Computed values

## SrAuZnSi2 (I-4m2), (100) surface, 4.3 Å film
r2SCAN+SOC results
vacuum work function: 3.54 eV

## (110)-oriented tetragonal HfCu2 surface (I4/mmm, no. 139), 6.9 Å film
DFT-PBEsol results
vacuum work function: 4.25 eV

## (0001)-oriented hexagonal RhCo3 surface (P6_3/mmc, no. 194), 4.1 Å film
HSE03 results
remark: doubtful: the cells may be in different spin or electronic states, so their differences needn't come from the stated change
net magnetic moment μ: 1.82 μB/atom

## ZrV5Ir2 (P-4m2)
DFT-r2SCAN results
formation energy: -0.46 eV per atom

## monoclinic AcYTl2Se4 (P2/m, no. 10), neutral Tl_Ac, 32-atom cell
DFT-HSE06 results
computed max. energy gap near EF: 1.367 eV
computed occupied-unoccupied gap: 0.263 eV

## T2-Ta5B2Si (I4/mcm), neutral Si-on-B antisite, 32-atom cell, from the pure elements
PET-MAD-S 1.6 (machine-learned potential) results
formation energy: 0.60 eV

## rhombohedral ordered W1.5Mo1.5Al (R32, no. 155), neutral Al_Mo, 32-atom cell
DFT-r2SCAN results
DOS near EF (about ±0.4 eV): 0.424 states/eV per atom

## monoclinic Y2Sc3InN6 (C2, no. 5), C_N (site 1 of 3), 1 in 18
DFT-r2SCAN results
substitution energy E_sub: 3.92 eV